When SrO2 in P42/mnm is calculated with HSE06, the energy relative to the C2/c phase is 82.04 meV/atom.